crystal	symmetry	method	result
MgSn$_2$F$_6$	C2/c	PBE	ΔE$_f$ -2.7 eV/atom
CsIn$_2$I$_6$	F222	PBE	theoretical band-gap energy 2.5 eV
Ba$_3$Lu$_2$O$_6$	I4/mmm	r2SCAN	theoretical band-gap energy 2.8 eV
KSrCl$_3$	R-3	DD-r²SCANH with spin-orbit coupling	difference between the lowest direct and fundamental band gaps (E$_{dir}$ − E$_g$) in DD-r2SCANH 0.00 eV
CaZrTeO$_6$	P312	an optimally tuned hybrid (PBE-based, with a spin-orbit correction)	theoretical energy difference ΔE$_g$ between the smallest direct and fundamental band gaps using the optimally tuned (OT) hybrid 0.20 eV
LiCa2Mg	P4/mmm	r2SCAN	net magnetic moment μ 0.0 μB per atom
Mn$_4$B$_3$C	Pm	PBE	volume per atom 8 Å^3/atom
V2O3(OH)	Pmc21	r²SCAN+U	volumetric mass density 4.08 g/cc; E$_{compound}$ − E$_{competing}$ phases 9 meV/atom
ScZnGa	P-6m2	r2SCAN	ΔE$_f$ -0.6 eV/atom
Eu$_5$SiO$_4$Cl$_6$	C2/c	r2SCAN	theoretical smallest direct band-gap energy E$_g$,dir 1.16 eV
Rb$_2$CoFeS$_4$	C2	r2SCAN	volume per atom 27 Å^3/atom
B4Fe3NdO12	R32	r²SCAN+U	current spin polarization along the optimal direction 0.0 %; maximal altermagnetic spin-splitting energy 0.00 eV; avg. altermagnetic splitting ΔE$_{avg}$ 0.000 eV
MgBeO2	Pna21	HSE06	theoretical smallest direct band-gap energy E$_g$,dir 6.58 eV; volumetric mass density 3.01 g/cc; E$_{compound}$ − E$_{competing}$ phases 93 meV/atom
SrPbFe$_2$O$_5$	P4/nmm	r2SCAN	theoretical smallest direct band-gap energy E$_g$,dir 1.69 eV
CuZnBS$_3$	C222$_1$	r2SCAN	volumetric mass density 4.14 g/cc; E$_{compound}$ − E$_{competing}$ phases 30 meV/atom; cohesive energy 4.00 eV/atom
NpTe$_2$	Immm	r2SCAN	ΔE$_f$ -1.2 eV/atom